Q: What does transition-state theory on HSE06-D3(BJ)//r²SCAN+rVV10 give for the reaction O-H* + RuO4 → O-RuO3(OH)* at a full inhibitor layer of pivalic acid (bound by tBuCOOH + OH* → C5H9O2* + H2O; 2.8 per nm²), less one molecule per cell, on a-SiO$_{2}$ slab with 4.1 surface OH per nm² (1.45 nm² supercell, gas pressure 10 Pa) (remark: not checked against measurements; one patch of a glass that a learned potential made; the slab has a lower form; with estimated vibrations)?
A: The decadic logarithm of the rate coefficient in s⁻¹ for reaction out of the adsorbed state at 250 °C is -2.2.

Q: What does transition-state theory on optB88-vdW//r²SCAN+rVV10 give for the reaction Mo(CO)6 → MoC6O6(NH2)* (in which the surface's Si-N bond parts, with what it took from the surface in brackets) at a full inhibitor layer of hexafluoroacetylacetone (enol) (bound by Hhfac + NH2* → C5HO2F6* + NH3; 1.7 per nm²) on amorphous Si$_{3}$N$_{4}$ surface with 4.3 NH$_{2}$ nm⁻² and 4.3 NH nm⁻² (1.16 nm² supercell, gas pressure 10 Pa) (remark: not checked against measurements; its edge-sharing tetrahedra may be unusually reactive; one patch of a glass that a learned potential made; the slab has a lower form; with estimated vibrations)?
A: The decadic logarithm of the rate coefficient in s⁻¹ for reaction out of the adsorbed state at 250 °C is -4.5.